| Formula | Space group | System | observed | Method | Remark | Result |
|---|---|---|---|---|---|---|
| α-aluminium orthophosphate | - | under uniaxial strain of +3% in the [11-20] direction | - | PBE0@PBE | - | calculated E$_g$ (direct) 8.403 eV |
| Ga$_3$Al$_3$N$_5$As | Cm | ε$_{biax}$ = +2% in the (010) plane, all other strains zero | - | PET-OMat-S (machine-learned potential) | - | strain energy 10.25 meV atom⁻¹; average in-plane stress (tensile positive) 6.218 GPa |
| Sc$_2$InGaO$_6$ | R3 | - | - | PBEsol | - | V/N 11.3 A^3/atom |
| wurtzite boron monophosphide | - | under biaxial strain of -1% in the (0001) plane | unstrained BP (zincblende, F-43m): electron mass 0.67 m_e (300 K) | r2SCAN | - | conduction-band effective mass 0.34 mₑ |
| W$_2$TeO$_9$ | Cmmm | - | - | PET-OMAD-S (machine-learned potential) | - | bulk modulus 158 GPa |
| MnFeNi$_2$ | Pmmm | - | - | PBEsol | - | D(E) averaged from about 0.4 eV below to about 0.4 eV above E$_F$ 0.959 states/eV per atom; max. atomic spin moment m$_s$ 2.737 μ_B |
| hafnium nitride bromide | - | free-standing 2D crystal, biaxially strained in plane by +2% | - | PET-OMat-S+D3(BJ) (machine-learned potential) | without LO-TO splitting | highest-frequency Γ mode without LO–TO splitting 627 cm-1 |
| Ni$_5$CuSn$_6$ | P-3m1 | - | - | PBE | - | V/N 17.8 A^3/atom |
| Fe$_3$SnGe | R3m | - | - | optB86b-vdW | - | D(E) averaged from about 0.2 eV below to about 0.2 eV above E$_F$ 0.609 states/eV per atom; near-E$_F$ spin polarization 8.09 %; max. atomic spin moment m$_s$ 2.077 μ_B |
| Mg$_2$SnHfO$_6$ | R3 | - | - | PBE | - | calculated E$_g$ (direct) 3.579 eV |
| Ga$_3$As$_2$Sb | Cm | - | - | r2SCAN | doubtful: it includes the strain energy of another functional's geometry | formation enthalpy -0.35 eV per atom |
| Al4P3Sb | Cm | - | - | PBE0+D3(BJ)-ATM | - | calculated band-gap energy 1.98 eV |
| PbCdTe$_2$ | R-3m | under biaxial strain of -0.75% in the (0001) plane | - | PET-OMat-S (machine-learned potential) | - | strain energy 0.623 meV atom⁻¹; average in-plane stress (tensile positive) -0.413 GPa |
| Mg$_2$B | P4$_2$/mnm | - | - | PET-MAD-S 1.6 (machine-learned potential) | - | lowest zone-centre optic mode frequency (negative when imaginary) 36.49 cm-1 |
| Sr$_2$RuNbO$_6$ | P4/mmm | under uniaxial strain of -1% in the [001] direction | - | PBEsol | - | average lateral strain 0.270 % |
| La$_3$GdPt$_4$Bi$_4$ | P-43m | under uniaxial strain of -0.75% in the [001] direction | - | r2SCAN | - | max. atomic spin moment m$_s$ 6.827 μ_B |
| NaMg$_2$Ta$_3$O$_{10}$ | P4/mmm | - | - | PBE | - | formation enthalpy -2.48 eV per atom |
| Sn$_5$C$_3$Ge$_2$ | R3m | - | - | LDA | - | V/N 20.1 A^3/atom |
| CdPbZr2S6 | Pmm2 | - | - | HSE06@PBE | - | calculated band-gap energy 1.74 eV |
| In$_5$N$_4$As | R3m | - | - | PET-MAD-S 1.6 (machine-learned potential) | - | V/N 17.6 A^3/atom |
| Cd$_2$ZnS$_2$Se | Imm2 | under biaxial strain of -2.4% in the (010) plane | - | Stillinger-Weber (force field) | - | V/N 23.3 A^3/atom |
| LiCuIn$_2$Te$_4$ | I-4 | - | - | optB88-vdW | - | calculated E$_g$ (direct) 0.508 eV |
| KNaFeF$_4$ | I4mm | under 3 GPa pressure | - | PBEsol | - | V/N 14.0 A^3/atom |
| WTe2 | Pmn21 | - | formation enthalpy -38 kJ/mol (single crystal, 298.15 K, fluorine combustion calorimetry) | LDA | doubtful: it includes the strain energy of another functional's geometry | formation enthalpy -0.02 eV per atom |
| Ru$_4$GeSi$_3$ | R3 | - | - | MACE-MPA-0 (machine-learned potential) | - | bulk modulus 171 GPa |
| Ti$_3$Ta$_3$C$_4$Si$_2$ | P3m1 | under biaxial strain of +3% in the (10-10) plane | - | PBEsol | - | V/N 12.6 A^3/atom |
| CuBiO2 | P4mm | - | - | PBEsol | - | D(E) averaged from about 0.2 eV below to about 0.2 eV above E$_F$ 0.183 states/eV per atom; average v$_F$ 5.341 10⁵ m/s |
| Cd2SSe | P-4m2 | -1% uniaxial strain along [100] | - | PBE | - | c lattice constant 6.111 Å; theoretical density 5.013 g/cm³; mean nearest-neighbour (NN) spacing 2.603 Å; shortest Cd–X distance (X in the first shell) 2.580 Å; distance from Cd to its farthest first-shell neighbor 2.668 Å; average lateral strain 0.343 % |
| lanthanum copper oxyselenide | P4/nmm | under biaxial strain of -1% in the (110) plane | - | PBEsol | - | conduction-band effective mass 0.54 mₑ |
| RbKFeO$_2$ | P2$_1$2$_1$2$_1$ | - | - | PBE+U | - | formation enthalpy -1.47 eV per atom |
| Mn$_3$RhN | Pm-3m | under biaxial strain of +2.4% in the (001) plane | - | PBEsol | doubtful | V/N 10.5 A^3/atom |
| rutile SnO2 | P42/mnm | -2% biaxial strain in the (001) plane | - | PBE | - | strain along the (001) plane normal 1.468 % |